{"formula": "amorphous In-Ga oxide (In:Ga = 2:1)", "case": "In atom (neighbours O at 2.05, 2.13, 2.18, 2.25, 2.25 and 2.31 Å; nearest metal In at 2.94 Å; 6.07 Å from the defect) at an O vacancy holding one H (charge 0; as H on metal; the missing O was bonded to 2 In and 2 Ga; nearest metals In at 1.8 Å, Ga at 2.1 Å, In at 2.5 Å, Ga at 2.9 Å and In at 3.0 Å)", "xc": "r2SCAN", "remark": "a learned potential made the glass; it may ionize in a larger cell; this form is never the stable one in HSE06", "s contribution to the local spin moment in the PAW sphere [electrons]": 0.003, "p-projected spin density integrated over the atomic PAW sphere [electrons]": 0.001, "d-orbital spin population in the atom's PAW sphere [electrons]": 0.000}
{"formula": "silicon-rich hydrogenated amorphous silicon nitride (SiN:H) with 13% H (modelled as Si52N56H16)", "case": "reaction Si-H + NH3 → Si-NH2 + H2 of one molecule with one Si-H bond, at one 1.49 Å bond picked as typical, with the attacked Si bonded to 1 H, 2 N and 1 Si, and the leaving H to 1 Si", "xc": "r2SCAN+rVV10", "remark": "this method missed its lab check on reaction energies; the glass is a bond-switching model", "Gibbs free energy of reaction at 25 °C with the byproduct released to the gas phase and each gas at 1 bar [eV]": -0.60, "Gibbs free energy of reaction at 400 °C with the byproduct released to the gas phase and each gas at 1 bar [eV]": -0.47, "Gibbs free energy of reaction at 900 °C with the byproduct released to the gas phase and each gas at 1 bar [eV]": -0.35}
{"formula": "Ir(CH2CHCH2)3* → Ir(CH2CHCH2)2* + CH2CHCH2* on NH/Ir(111) (NH precoverage = 3.7 nm⁻²)", "case": "slab cell with a surface area of 1.61 nm²", "xc": "harmonic transition-state theory on RPBE//rev-vdW-DF2", "remark": "counts from the reactant's rearranged layer; the top may be too high, as its layer is in a higher form than the reactant's; the search may have missed a lower arrangement of the layer; any barrier to entering the layer is left out; DFT didn't follow the whole path; the saddle is mainly another motion than the bond's breaking; may be too fast, as any rise to the separated fragments isn't counted", "log10 of the reactive sticking coefficient at 300 °C, neglecting site blocking by the layer": -20.6}
{"formula": "SiH3(ads) → SiH2(ads) + H(ads) on C54-TiSi2(131) (Si/Ti termination, a < b < c)", "xc": "harmonic transition-state theory on RPBE//rev-vdW-DF2", "log10 of the forward rate constant in s⁻¹ at 200 °C": 9.5, "log10 of the forward rate constant in s⁻¹ at 300 °C": 10.2, "log10 of the forward rate constant in s⁻¹ at 400 °C": 10.7, "base-10 logarithm of the per-site reverse rate constant in s⁻¹ at 300 °C and unit coverages": 9.6}
{"formula": "the gas-phase protolysis Pt(CH3)3Cp + HI → Pt(CH3)3I + CpH", "xc": "r2SCAN-D4//ωB97X-D3(BJ)", "remark": "the same calculation in ωB97M-V missed its lab check on activation energies", "H(TS) − H(separated reactants) at 298 K on the singlet (S = 0) surface [kJ/mol]": 44.2}
{"formula": "baddeleyite-type HfO2", "case": "niobium–hydrogen complex (Nb_{Hf}–H_{i}), total magnetic moment 0 μB for q = 0 and 1 μB for q = -1", "xc": "HISS + one-dimensional multiphonon theory with HSE06 coupling", "remark": "such values missed their lab check badly, and real capture can be far faster", "direct multiphonon-emission cross section for conduction-band electron capture at 300 K, q = 0 [cm²]": 1.4e-16}
{"formula": "the reactant complex of the gas-phase silylation MoO2(acac)2 + SiH2Cl2 → MoO2(SiHCl2)(acac) + Hacac", "case": "singlet; Hacac: acetylacetone (enol), acac: acetylacetonate", "xc": "ωB97X-D3(BJ)", "relative entropy at 298 K and 1 bar (vs. separated reactants) [J/(mol K)]": -162.2, "Σq_Hirshfeld (atoms of reactant 1) [e]": 0.07}
{"formula": "h-BN", "sg": "P63/mmc", "case": "magnesium–hydrogen complex (Mg_{B}–H_{i}), at the measured lattice, charge -1, spin 1/2, about Cs symmetry, nucleus: N with 3 B at 1.45 to 1.51 Å and 1 Mg at 2.25 Å, 1.51 Å from the atom with the most spin", "xc": "r2SCAN on HSE06 geometries", "remark": "this charge is never the stable one", "site spin magnetisation (Voronoi-cell integration) [electrons]": 0.043}
{"formula": "tetragonal rutile SnO2", "case": "tin-site calcium, charge 0, spin 1, about C2v symmetry, nucleus: Ca with 6 O at 2.17 to 2.38 Å, part of the defect, 2.38 Å from the atom with the most spin", "xc": "PBEsol on HSE06 geometries", "remark": "the isotropic part lacks core polarization", "a_iso for calcium-43 [MHz]": 1.68, "anisotropic ⁴³Ca hyperfine constant b (A∥ = a + 2b) [MHz]": 0.05}
{"formula": "zinc-blende SiGe", "sg": "F-43m", "case": "C on Si's site next to interstitial H, an ordered alloy, charge 0, C3v symmetry, local vibrational mode: the highest of 4, mainly a stretch of C-H", "xc": "HSE06 at r2SCAN's lattice", "vibrational wavenumber in the harmonic approximation using a cell with 64 sites and a single k point [cm-1]": 2812}
{"formula": "the reaction CH2NH2* → CH2* + NH2* on Co/Si-terminated CoSi2(110)", "xc": "optB88-vdW//rev-vdW-DF2", "remark": "the same calculation in rev-vdW-DF2 missed its lab check", "intrinsic activation energy of the surface step, from the adsorbed reactant [eV]": 1.00}
{"formula": "H-adsorbed cubic TaN(100) (θ = 2.6 H/nm², initially adsorbate-free surface)", "case": "reaction H(g) → H(surface), 0.77 nm² slab cell", "xc": "RPBE//r2SCAN+rVV10", "remark": "not checked against measurements; r2SCAN+rVV10's magnetism here may be an artefact; the starting surface has a lower form", "mean energy change of the reaction on going from zero to this coverage [eV]": -2.52}